DFT results

| Compound | Symmetry | Case | Method | Remark | Result |
|---|---|---|---|---|---|
| ordered W0.5Mo0.5O2 | P-6m2 | biaxially strained by +2% in the (0001) plane | HSEsol | - | calculated maximum bandgap in the neighbourhood of the Fermi energy 0.490 eV; calculated highest occupied to lowest unoccupied eigenvalue gap 0.490 eV |
| Fe11 Si5 | Pm-3m | silver substituting for silicon (site 1 of 3), sublattice concentration 1/10 | PET-OMat-S (machine-learned potential) | - | substitutional energy 3.41 eV |
| Ga5N2PAs2 | R3m | (11-20) surface, 7.3 Å film | vdW-DF2 | - | ionization energy 5.44 eV |
| Hf1 Pd3 | Pm-3m | titanium substituting for hafnium, sublattice concentration 1/8 | HSE06 | doubtful: the run may have ended in a false, metastable or unconverged electronic or spin state | spin polarization near E_F 57.75 %; total spin magnetic moment of the cell 0.903 μB; maximum local spin moment 0.884 μB |
| Ge2 Mo1 Si4 Ta2 | C2 | - | PBEsol | - | electronic density of states near the Fermi level (within about 0.4 eV) 0.325 states/eV per atom |
| MnB | Cmcm | (100) surface, 8.7 Å film | PBEsol+SOC | - | magnetic moment 1.06 μB per atom |
| Mo5Pt4 | I4/mmm | - | PBEsol | - | electronic density of states near the Fermi level (within about 0.4 eV) 0.816 states/eV per atom |
| Hf1 Si1 Ti1(0 1 0) slab | Pnma | film 7.3 angstroms in thickness | r2SCAN | - | ⟨d_NN⟩ 2.617 angstrom; slab thickness between the outermost nuclei 5.601 angstrom; shortest interatomic distance d_min 2.573 angstrom |